First-principles data

In experiments on HfB2 (P6/mmm), the work function is 3.5 eV (thermionic emission). With vdW-DF, we obtain for a (11-20)-oriented surface of AlB2-type hafnium diboride in P6/mmm, #191 (film thickness 4.7 Å) a vacuum work function of 4.1 eV.
Calculations on a (100)-oriented surface of N2VW in Imm2, #44 (film thickness 8.4 Å) with vdW-DF-C09 yield a vacuum work function of 4.4 eV.
With GGA-PBEsol, we obtain for a (001)-oriented surface of CoGePtSi in P21, #4 (film thickness 16.5 Å) a vacuum work function of 5.1 eV.
With GGA-PBEsol, we obtain for a (11-20)-oriented surface of InPdSn2 in P-3m1, #164 (film thickness 8.9 Å) a vacuum work function of 4.4 eV.
Calculations on a (110) film of Nb (about 12 Å thick, with Ni for the outermost Nb) with r²SCAN yield a vacuum work function of 4.1 eV.
Calculations on a (010)-oriented surface of Al4Cu in Immm, #71 (film thickness 7.7 Å) with PW91 yield a vacuum work function of 4.5 eV.
With GGA-PBEsol, we obtain for the (110) surface of RuIr in P4/mmm (9.5 Å film) a vacuum work function of 5.3 eV.
With GGA-PBE, we obtain for a (11-20)-oriented surface of CoCu in P-6m2, #187 (film thickness 3.7 Å) a vacuum work function of 4.5 eV.
Calculations on a (100)-oriented surface of Ge2PdPt in Pmn21, #31 (film thickness 5.5 Å) with GGA-PBE yield a vacuum work function of 4.5 eV.
Calculations on the (100) surface of Hf2GaSi in Pmn21 (3.7 Å film) with GGA-PBEsol yield a vacuum work function of 4.1 eV.
Calculations on a (100)-oriented surface of CoPd in Pmmn, #59 (film thickness 5.3 Å) with optB88-vdW yield a vacuum work function of 4.6 eV.
Calculations on a film with its surfaces parallel to the (0001) planes of In4Li5 (approximately 9 Å thick, {111} in cubic notation, with sodium replacing the outermost lithium) with GGA-PBEsol yield a vacuum work function of 2.3 eV.
With GGA-PBE, we obtain for a (11-20)-oriented surface of AgAl in P-6m2, #187 (film thickness 4.5 Å) a vacuum work function of 4.4 eV.
Calculations on a P_Se center in a sheet of NbSSe (dopant: P, 25%) with r²SCAN (remark: doubtful) yield a vacuum work function of 6.2 eV.
With GGA-PBE, we obtain for a (001)-oriented surface of MoNi in P4/nmm, #129 (film thickness 10.9 Å) a vacuum work function of 4.2 eV.
Measurements on Ag (Fm-3m) find a work function of 4.6 eV (approximate). With WC, we obtain for a (0001)-oriented surface of hcp silver (film thickness 12.1 Å) a vacuum work function of 4.5 eV.